First-principles data

According to r2SCAN, B₄P₃Bi in No. 121 has a θ_D from elastic constants of 697.1 K. At the optB88-vdW level, CaLu3Se4 in Cmmm shows a θ_D from elastic constants of 253.4 K.